First-principles data

Formula; System; Method; Remark; Result
N adsorbed on clean RuAl(110), coverage 16.0 nm⁻²; reaction 1/2 N2(g) → N(surface), 1.00 nm² supercell; r2SCAN+rVV10; "this method missed its lab check; a rebuilt layer, which a real surface needn't reach; r2SCAN+rVV10's magnetism here may be an artefact"; "avg. reaction energy, zero to current coverage -0.54 eV; mean energy change of the reaction on going from 12.0 nm⁻² to this coverage -0.43 eV"
O adsorbed on clean NiAl(110), coverage 26.0 nm⁻²; reaction 1/2 O2(g) → O(surface), 0.92 nm² supercell; RPBE//r2SCAN+rVV10; "r2SCAN+rVV10 missed its lab check; a rebuilt layer, which a real surface needn't reach"; "avg. reaction energy, zero to current coverage -3.38 eV; mean energy change of the reaction on going from 17.3 nm⁻² to this coverage -3.12 eV"
I/Al(110) with 1.1 I atoms nm⁻² adsorbed on the originally clean surface; reaction I(g) → I(surface), 0.90 nm² supercell; rev-vdW-DF2//r2SCAN+rVV10; r2SCAN+rVV10 missed its lab check; avg. reaction energy, zero to current coverage -2.70 eV
H/Ir(100) with 0.9 H atoms nm⁻² adsorbed on the originally clean surface; reaction 1/2 H2(g) → H(surface), 1.18 nm² supercell; r2SCAN+rVV10; this method missed its lab check; avg. reaction energy, zero to current coverage -0.78 eV
rearranged form of α-cristobalite SiO2(101) with NH2, after replacing 2.5 NH2 per nm² by Cl; reaction NH2(surface) + 1/2 Cl2(g) → Cl(surface) + 1/2 N2(g) + H2(g), 1.63 nm² supercell; r2SCAN+rVV10; "not checked against measurements; the surface is metastable, as it has a lower form"; avg. reaction energy, zero to current coverage -0.27 eV
initially bare rutile TiO2(110), after adsorbing 0.9 HCl per nm²; reaction HCl(g) → HCl(surface, split or whole), 1.15 nm² cell; r2SCAN+rVV10; "not checked against measurements; sensitive to the slab's thickness"; avg. reaction energy, zero to current coverage -1.54 eV
(10-10)-oriented β-Si3N4 with HCl adsorbed on its bare surface to an areal density of 3.0 nm⁻²; reaction HCl(g) → HCl(surface, split or whole), 1.32 nm² supercell; HSE06//r2SCAN+rVV10; "not checked against measurements; a rebuilt layer, which a real surface needn't reach"; "avg. reaction energy, zero to current coverage -4.12 eV; mean energy change of the reaction on going from 2.3 nm⁻² to this coverage -3.69 eV"
Si(111), with one H on each top Si atom, after adsorbing 5.2 H per nm²; reaction H(g) → H(surface), 1.15 nm² cell; RPBE//r2SCAN+rVV10; "r2SCAN+rVV10 missed its lab check on metals; a rebuilt layer, which a real surface needn't reach"; avg. reaction energy, zero to current coverage -2.12 eV
N/Cu(111) with 4.6 N atoms nm⁻² adsorbed on the originally clean surface; reaction 1/2 N2(g) → N(surface), 0.66 nm² supercell; rev-vdW-DF2//r2SCAN+rVV10; "r2SCAN+rVV10 missed its lab check; a rebuilt layer, which a real surface needn't reach"; "avg. reaction energy, zero to current coverage 1.14 eV; mean energy change of the reaction on going from 1.5 nm⁻² to this coverage 1.01 eV"
TiN(111), with a full layer of O in the places of the next N, after adsorbing 12.9 Cl per nm²; reaction Cl(g) → Cl(surface), 0.93 nm² supercell; RPBE//r2SCAN+rVV10; "not checked against measurements; a rebuilt layer, which a real surface needn't reach"; avg. reaction energy, zero to current coverage -2.38 eV
initially bare monoclinic HfO2(-111), after adsorbing 5.3 HCl per nm²; reaction HCl(g) → HCl(surface, split or whole), 1.31 nm² cell; RPBE//r2SCAN+rVV10; "not checked against measurements; a rebuilt layer, which a real surface needn't reach"; "avg. reaction energy, zero to current coverage -0.86 eV; mean energy change of the reaction on going from 3.1 nm⁻² to this coverage -0.53 eV"
HF-modified α-Al2O3(0001) (7.3 molecules/nm² adsorbed on the bare surface); reaction HF(g) → HF(surface, split or whole), 1.37 nm² supercell; r2SCAN+rVV10; "not checked against measurements; a rebuilt layer, which a real surface needn't reach"; "avg. reaction energy, zero to current coverage -2.11 eV; mean energy change of the reaction on going from 5.1 nm⁻² to this coverage -1.57 eV"
originally adsorbate-free NiSi(010) (space group setting Pnma, shortest cell edge b) after an uptake of 3.5 F atoms/nm²; reaction F(g) → F(surface), 1.13 nm² supercell; rev-vdW-DF2//r2SCAN+rVV10; "not checked against measurements; the starting surface has a lower form"; avg. reaction energy, zero to current coverage -5.54 eV
initially bare bixbyite In2O3(111), after replacing 1.7 O per nm² by S; reaction O(surface) + H2S(g) → S(surface) + H2O(g), 1.78 nm² supercell; RPA@PBEsol//r2SCAN+rVV10; not checked against measurements; avg. reaction energy, zero to current coverage -1.28 eV
fluorinated (0001) face of wurtzite-structure ZnO bearing 5.6 fluorine bridges per square nanometer, plus 2 fluorine atoms in place of each of 2.8 oxygen atoms per square nanometer; reaction O(surface) + 2 HF(g) → 2 F(surface) + H2O(g), 1.08 nm² supercell; rev-vdW-DF2//r2SCAN+rVV10; "not checked against measurements; a rebuilt layer, which a real surface needn't reach; the polar slab has an unscreened field"; "avg. reaction energy, zero to current coverage -1.49 eV; mean energy change of the reaction on going from 1.9 nm⁻² to this coverage -1.46 eV"
initially unpassivated, dimerized germanium (100) in the buckled p(2×2) structure, after adsorbing 7.8 bromine atoms per nm²; reaction Br(g) → Br(surface), 1.28 nm² supercell; HSE06//r2SCAN+rVV10; "r2SCAN+rVV10 missed its lab check on metals; a rebuilt layer, which a real surface needn't reach"; avg. reaction energy, zero to current coverage -2.58 eV
Cl/Ni(111) with 14.4 Cl atoms nm⁻² adsorbed on the originally clean surface; reaction Cl(g) → Cl(surface), 0.62 nm² supercell; RPBE//r2SCAN+rVV10; "r2SCAN+rVV10 missed its lab check; a rebuilt layer, which a real surface needn't reach; its electronic state is in doubt"; avg. reaction energy, zero to current coverage -2.15 eV
rearranged, initially bare β-Ga2O3(010) with 0.7 O/nm² each replaced by 2 F; reaction O(surface) + F2(g) → 2 F(surface) + 1/2 O2(g), 1.37 nm² supercell; r2SCAN+rVV10; "not checked against measurements; a rebuilt layer, which a real surface needn't reach"; avg. reaction energy, zero to current coverage -5.65 eV
O/W(110) with 10.6 O atoms nm⁻² adsorbed on the originally clean surface; reaction O(g) → O(surface), 0.85 nm² supercell; RPBE//r2SCAN+rVV10; r2SCAN+rVV10 missed its lab check; avg. reaction energy, zero to current coverage -6.58 eV
initially bare Mo(100), after adsorbing 15.2 Cl per nm²; reaction HCl(g) → Cl(surface) + 1/2 H2(g), 0.79 nm² cell; rev-vdW-DF2//r2SCAN+rVV10; "r2SCAN+rVV10 missed its lab check; a rebuilt layer, which a real surface needn't reach; r2SCAN+rVV10's magnetism here may be an artefact"; avg. reaction energy, zero to current coverage -1.30 eV
Si0.5Ge0.5(100)-(2×1), with one Cl on each dimer atom, after adsorbing 3.3 O per nm²; reaction 1/2 O2(g) → O(surface), 1.23 nm² cell; HSE06//r2SCAN+rVV10; "r2SCAN+rVV10 missed its lab check on metals; a rebuilt layer, which a real surface needn't reach; one random arrangement of the alloy"; "avg. reaction energy, zero to current coverage -3.62 eV; mean energy change of the reaction on going from 1.6 nm⁻² to this coverage -3.74 eV"
initially bare Pt(111), after adsorbing 1.2 I per nm²; reaction I(g) → I(surface), 0.80 nm² cell; rev-vdW-DF2//r2SCAN+rVV10; "r2SCAN+rVV10 missed its lab check; r2SCAN+rVV10's magnetism here may be an artefact"; avg. reaction energy, zero to current coverage -2.95 eV
Cl/Pd(110) with 2.3 Cl atoms nm⁻² adsorbed on the originally clean surface; reaction 1/2 Cl2(g) → Cl(surface), 0.86 nm² supercell; RPBE//r2SCAN+rVV10; "r2SCAN+rVV10 missed its lab check; its electronic state is in doubt; r2SCAN+rVV10's magnetism here may be an artefact"; "avg. reaction energy, zero to current coverage -1.51 eV; mean energy change of the reaction on going from 1.2 nm⁻² to this coverage -1.47 eV"
initially bare GaN(10-10), after adsorbing 9.1 HF per nm²; reaction HF(g) → HF(surface, split or whole), 0.99 nm² cell; RPBE//r2SCAN+rVV10; "not checked against measurements; a rebuilt layer, which a real surface needn't reach"; "avg. reaction energy, zero to current coverage -1.60 eV; mean energy change of the reaction on going from 6.1 nm⁻² to this coverage -0.31 eV"
Cl/Ru(0001) with 1.3 Cl atoms nm⁻² adsorbed on the originally clean surface; reaction Cl(g) → Cl(surface), 0.76 nm² supercell; RPBE//r2SCAN+rVV10; r2SCAN+rVV10 missed its lab check; avg. reaction energy, zero to current coverage -3.33 eV